Calculated properties

PET-OMAD-S (machine-learned potential) predicts that Zr2Nb2VN5 [P3m1, trigonal] (remark: without LO-TO splitting) has a highest zone-center phonon frequency of 626 cm-1.

SevenNet-0 (machine-learned potential) gives PbZrP2O8 [P-3m1, trigonal] (on the lattice of BaZrP2O8) (remark: without LO-TO splitting) a highest zone-center phonon frequency of 1097 cm-1.

HSE06 gives CsRbThBaS4 [P2/m, monoclinic] (on the lattice of CsRbThPbS4) (remark: without LO-TO splitting) a highest zone-center phonon frequency of 295 cm-1.

PBEsol gives ordered Ga0.75Al0.25P0.5As0.5 [R3m, rhombohedral] (+2% biaxial strain in the (11-20) plane) (remark: without LO-TO splitting) a highest zone-center phonon frequency of 412 cm-1.

MACE-MPA-0 (machine-learned potential) gives Pt7Ni [Fm-3m] (+1% biaxial strain in the (001) plane) (remark: without LO-TO splitting) a highest zone-center phonon frequency of 196 cm-1.

SOGGA11 gives tungsten triselenide (WSe3) [Pm-3m, cubic] (+1.6% biaxial strain in the (001) plane) (remark: doubtful: the k-mesh, or the interpolation on it, may be too coarse; without LO-TO splitting) a highest zone-center phonon frequency of 224 cm-1.

HSE06+D3(BJ) gives ordered HgBr0.5I0.5 [P42cm, tetragonal] (remark: without LO-TO splitting) a highest zone-center phonon frequency of 151 cm-1.

SevenNet-l3i5 (machine-learned potential) gives ordered Cu2Te0.5Se2.5 [I4/m, tetragonal] (remark: without LO-TO splitting) a highest zone-center phonon frequency of 145 cm-1.

PET-MAD-S 1.6 (machine-learned potential) gives PdAg5 [Cmmm] (+2.4% biaxial strain in the (100) plane) (remark: without LO-TO splitting) a highest zone-center phonon frequency of 161 cm-1.

r²SCAN predicts that ordered AlP0.25As0.75 [R3m, rhombohedral] (+2% biaxial strain in the (0001) plane) (remark: without LO-TO splitting) has a highest zone-center phonon frequency of 436 cm-1.

r²SCAN predicts that ZnIn4Sb4S [R3m, rhombohedral] (remark: without LO-TO splitting) has a highest zone-center phonon frequency of 299 cm-1.

HSE06 gives Sc2SeP [R-3m, rhombohedral] (remark: without LO-TO splitting) a highest zone-center phonon frequency of 353 cm-1.

HSE06 predicts that Sr2Pt2InSi [P4mm] (remark: without LO-TO splitting) has a highest zone-center phonon frequency of 262 cm-1.

HSE06 predicts that chalcopyrite magnesium germanium phosphide (-1% biaxial strain in the (100) plane) (remark: without LO-TO splitting) has a highest zone-center phonon frequency of 397 cm-1.

PET-OMat-S (machine-learned potential) predicts that Sc2HfTe4 [Cmmm] (remark: without LO-TO splitting) has a highest zone-center phonon frequency of 226 cm-1.

r²SCAN gives VGeO4 [I-4, tetragonal] (-1% uniaxial strain along [001]) (remark: without LO-TO splitting) a highest zone-center phonon frequency of 908 cm-1.

PBEsol gives NaBaSeF [P4/nmm, tetragonal] (on the lattice of NaBaTeF) (remark: without LO-TO splitting) a highest zone-center phonon frequency of 252 cm-1.

HSE06 predicts that VIrCo [P63/mmc] (-0.75% biaxial strain in the (0001) plane) (remark: without LO-TO splitting) has a highest zone-center phonon frequency of 303 cm-1.

PBEsol gives Fe7Ga [I4/mmm, tetragonal] (-1.5% biaxial strain in the (110) plane) (remark: without LO-TO splitting) a highest zone-center phonon frequency of 310 cm-1.

r²SCAN gives RbMgH2F [P4/mmm] (+2.25% uniaxial strain along [110], other dimensions held) (remark: without LO-TO splitting) a highest zone-center phonon frequency of 1049 cm-1.

r²SCAN gives Ba2LaTaO6 [R-3] (remark: without LO-TO splitting) a highest zone-center phonon frequency of 785 cm-1.

HSE06+D3(BJ) predicts that SrCdAsI [R-3m, rhombohedral] (-1% biaxial strain in the (0001) plane) (remark: without LO-TO splitting) has a highest zone-center phonon frequency of 195 cm-1.

HSE06 predicts that AlB2P3 [P3m1] (on the lattice of AlB2As3) (remark: without LO-TO splitting) has a highest zone-center phonon frequency of 695 cm-1.

PBEsol predicts that Ir2CuGa [Fm-3m, cubic] (on the lattice of Ir2CuAl) (remark: without LO-TO splitting) has a highest zone-center phonon frequency of 235 cm-1.